Computed values

PET-OMat-S (machine-learned potential) run on TaIr2 (space group Pnma), Ti substituting for Ta, 1 in 8 finished: substitution energy = -0.44 eV
GGA-PBEsol run on Zr4C2SbAs (space group P-6m2, #187), lead-on-arsenic substitution (Pb_As), 1 in 4 finished: substitution energy = 2.24 eV
MACE-MPA-0 (machine-learned potential) run on Ag2CdSiS4 (space group Pmn21, #31), bismuth-on-silicon substitution (Bi_Si), 1 in 4 finished: substitution energy = 2.10 eV
GGA-PBEsol run on YbNiSb (space group F-43m), Co substituting for Ni, 1 in 8 finished: substitution energy = 0.78 eV
HSE run on orthorhombic CuGeO3 (space group Pmma), P substituting for Ge, 1 in 6 (remark: not the ground state; doubtful: it includes the strain energy of another functional's geometry) finished: substitution energy = -0.66 eV
PET-OMat-S (machine-learned potential) run on Hf4PdGa (space group P4/mcc, #124), gold-on-palladium substitution (Au_Pd), 1 in 4 finished: substitution energy = 0.44 eV
LAK run on SiN2 (space group Pa-3, #205), copper-on-silicon substitution (Cu_Si), 1 in 8 (remark: doubtful: it includes the strain energy of another functional's geometry) finished: substitution energy = 5.26 eV
PET-MAD-S 1.6 (machine-learned potential) run on BaNb7O9 (space group P4/mmm, #123), vanadium-on-niobium substitution (site 3 of 3), 1 in 14 finished: substitution energy = 0.27 eV
HSE06+D3(BJ) run on Sb2STe2 (space group R-3m, #166), cadmium-on-antimony substitution (Cd_Sb), 1 in 14 (remark: doubtful: it includes the strain energy of another functional's geometry) finished: substitution energy = -0.19 eV
TM run on SrBiO3 (space group C2/c, #15), arsenic-on-bismuth substitution (As_Bi) (site 2 of 2), 1 in 8 (remark: doubtful: it includes the strain energy of another functional's geometry) finished: substitution energy = -1.00 eV
HSE run on B2 RuAl, palladium-on-ruthenium substitution (Pd_Ru), 1 in 16 finished: substitution energy = -1.50 eV
GGA-PBEsol run on Ag2HgSnS2Te2 (space group C2, #5), thallium-on-mercury substitution (Tl_Hg), 1 in 4 finished: substitution energy = 0.27 eV